First-principles data

Within r2SCAN, C49-TiSi2 deposited on gallium phosphide (110) is found to have an interfacial energy of 0.892 J/m^2.
Within r2SCAN, Dy on BAs(001) is found to have an interfacial energy of -1.88 J/m^2.
Within r2SCAN, molybdenum disilicide deposited on silicon (111) is found to have an interfacial energy of 1.71 J/m^2.
TiGe2 on InP(001) was studied in r2SCAN, where its interfacial energy equals 0.814 J/m^2.
thallium deposited on silicon (110) was studied in r2SCAN, where its interfacial energy equals 0.950 J/m^2.
Y3Si5 deposited on InGaAs2 (001) was studied in r2SCAN, where its interfacial energy equals 0.00390 J/m^2.
magnesium deposited on silicon (001) was studied in r2SCAN, where its interfacial energy equals 0.758 J/m^2.
niobium deposited on InGaAs2 (001) was studied in r2SCAN, where its interfacial energy equals 0.122 J/m^2.
Within r2SCAN, potassium deposited on indium arsenide (001) is found to have an interfacial energy of -0.410 J/m^2.
Within r2SCAN, beryllium deposited on cadmium selenide (0001) is found to have an interfacial energy of 1.28 J/m^2.
Ti5Ge3 deposited on zinc selenide (001) was studied in r2SCAN, where its interfacial energy equals 0.360 J/m^2.
Within r2SCAN, gadolinium monosilicide deposited on silicon (110) is found to have an interfacial energy of 0.934 J/m^2.